crystal & case & method & remark & result \\
\hline
freestanding (101)-oriented ZrO$_{2}$ thin film 5 cation layers thick, cut from the ferroelectric orthorhombic Pca2_1 phase & polar axis c, bare & r2SCAN+rVV10 & not checked against measurements; it may have no barrier to the lower form; only metastable & average bond length d$_{avg}$ of O coordinated to 2 metal atoms at the surface with negative polarization charge 2.00 Å; average net Bader charge of O with 2 cation neighbors at the P− surface -1.25 e; average bond length d$_{avg}$ of O coordinated to 3 metal atoms at the surface with negative polarization charge 2.15 Å; average net Bader charge of O with 3 cation neighbors at the P− surface -1.31 e \\
a free-standing (011) film of 8 cation layers cut from non-polar orthorhombic (Pbcn) HfO2 & indexed on a 4.9 × 5.7 × 5.2 Å cell, with 2 H2O taken up on each face per 38 Å² cell & r2SCAN+rVV10 & not checked against measurements; sensitive to the arrangement of H & average bond length d$_{avg}$ of O coordinated to 2 metal atoms at the surface with higher E$_{vac}$ 1.99 Å; average net Bader charge of O with 2 cation neighbors at the face with the higher E$_{vac}$ -1.28 e; average bond length d$_{avg}$ of O coordinated to 3 metal atoms at the surface with higher E$_{vac}$ 2.10 Å; average net Bader charge of O with 3 cation neighbors at the face with the higher E$_{vac}$ -1.33 e; mean d(cation–OH) for OH bonded to 1 cation on the face with higher E$_{vac}$ 1.98 Å; average Bader charge q(OH) at sites with 1 nearest-neighbour cation on the face of higher vacuum level -0.66 e \\